DFT results

## intermetallic MnNi5 (Cmmm, #65)
PBEsol+SOC results
total magnetic moment per atom: 1.02 Bohr magnetons per atom

## intermetallic BaMnSn (P4/nmm, #129)
PBEsol results
total magnetic moment per atom: 0.00 Bohr magnetons per atom

## intermetallic Zr6Cr3Ir2Au (Cmmm, #65)
r2SCAN+rVV10 results
total magnetic moment per atom: 0.28 Bohr magnetons per atom

## CuAgSe4O10 (P-1, #2)
rVV10 results
total magnetic moment per atom: 0.00 Bohr magnetons per atom

## intermetallic Cu2Co2PtNi (P4/mmm, #123)
r2SCAN results
total magnetic moment per atom: 0.75 Bohr magnetons per atom

## intermetallic MnFe2Al2In (I4/mmm, #139)
PBEsol results
total magnetic moment per atom: 0.72 Bohr magnetons per atom

## YTiCu2 (P4/mmm)
HSE06 results
total magnetic moment per atom: 0.36 Bohr magnetons per atom

## B2 CoFe, under biaxial strain of -1.2% in the (110) plane
HSE06 results
total magnetic moment per atom: 2.49 Bohr magnetons per atom
measured: unstrained CoFe (CuZn type, Pm-3m): saturation moment per atom = 2.35 μB (0 K, ordered state)

## intermetallic Hf3FeCo2Pt6 (C2/m, #12)
r2SCAN results
total magnetic moment per atom: 0.34 Bohr magnetons per atom

## manganese distannide (MnSn2) (P4/mmm, #123)
HSE06 results
remark: not the ground state
total magnetic moment per atom: 1.40 Bohr magnetons per atom

## NaAlVO4 (I-4)
r2SCAN+rVV10 results
total magnetic moment per atom: 0.14 Bohr magnetons per atom

## manganic fluoride (MnF3) (R-3c, #167), constrained to the CoF3 lattice
HSE06 results
total magnetic moment per atom: 1.00 Bohr magnetons per atom

## Cd3Mn2SeTe4 (I-4m2), on the lattice of Cd3Zn2SeTe4
r2SCAN results
total magnetic moment per atom: 1.00 Bohr magnetons per atom

## Fe2Co3Pd (P4mm)
GAM results
total magnetic moment per atom: 1.97 Bohr magnetons per atom

## copper cobalt chromium oxide (Cu2CoCrO4) (C2/m, #12)
PBEsol+SOC results
total magnetic moment per atom: 0.00 Bohr magnetons per atom

## lanthanum manganese zinc nitride (La6MnZnN2) (I4/mmm, #139), under biaxial strain of +1.2% in the (110) plane
HSE06 results
total magnetic moment per atom: 0.21 Bohr magnetons per atom

## Co2Fe3 (C2/m), -1.2% biaxial strain in the (001) plane
PBEsol results
total magnetic moment per atom: 2.21 Bohr magnetons per atom

## antiperovskite Gd3AlC, under biaxial strain of -1.2% in the (001) plane
PBEsol+U results
total magnetic moment per atom: 4.27 Bohr magnetons per atom

## cobalt metastannate (CoSnO3) (R-3, #148)
HSE06 results
total magnetic moment per atom: 0.60 Bohr magnetons per atom

## intermetallic V4RhAu3 (I4/mmm, #139), constrained to the Ta4RhAu3 lattice
PBEsol results
total magnetic moment per atom: 0.00 Bohr magnetons per atom

## CsCl-type cobalt monosilicide
r2SCAN+SOC results
total magnetic moment per atom: 0.45 Bohr magnetons per atom

## SrCo2CuO4 (P4/mmm)
HSE06 results
remark: doubtful: the cell isn't fully relaxed
total magnetic moment per atom: 0.88 Bohr magnetons per atom

## intermetallic MnIn (Pm-3m, #221)
PBEsol results
remark: not the ground state
total magnetic moment per atom: 1.60 Bohr magnetons per atom

## Pd2Ni (I4/mmm), +3% uniaxial strain along [001]
PBEsol results
total magnetic moment per atom: 0.46 Bohr magnetons per atom

## CrTiSi3C5 (P3m1, #156), under biaxial strain of +0.5% in the (0001) plane
HSE06 results
total magnetic moment per atom: 0.20 Bohr magnetons per atom

## erbium oxysulphide (Er2O2S) (P-3m1, #164)
HSE06 results
total magnetic moment per atom: 1.20 Bohr magnetons per atom

## TiTaMnIr (F-43m)
rMS-RPBEl results
total magnetic moment per atom: 0.00 Bohr magnetons per atom

## triiron aluminide (Fe3Al) (Fm-3m, #225)
r2SCAN+SOC results
total magnetic moment per atom: 1.87 Bohr magnetons per atom
measured: saturation moment per atom = 1.3 μB

## Co3N (P-6m2)
PBEsol results
total magnetic moment per atom: 0.90 Bohr magnetons per atom

## TaNiP (P-6m2), on the lattice of HfNiP
PBEsol results
total magnetic moment per atom: 0.00 Bohr magnetons per atom

## titanium vanadium molybdenum oxide (TiVMo2O6) (R3, #146), under biaxial strain of +1.2% in the (0001) plane
LDA results
remark: doubtful
total magnetic moment per atom: 0.10 Bohr magnetons per atom

## intermetallic CoPt7 (Fm-3m, #225)
LDA (VWN) results
remark: doubtful
total magnetic moment per atom: 0.44 Bohr magnetons per atom